Simulation summary

Crystal & Space group & Case & Theory & Surface energy [J m-2] \\
\hline
RbAgF4 & I4/mcm & (102) surface & r2SCAN+rVV10 & 0.33 \\